DFT results

Compound  Space group  Functional  Remark  Result
HfNbGe2  R-3m  optB88-vdW  -  average volume per atom 19 Å3/atom
Ag3TaSSe3  R3m  HSE06  -  calculated E_gap 2.5 eV
In3Al2As2Sb3  R3m  r2SCAN  -  lowest zone-centre optic mode frequency (negative when imaginary) 28.25 cm⁻¹
K2PdF3Cl  Amm2  r2SCAN  doubtful  hole effective mass (harmonic mean over directions) 1.724 m0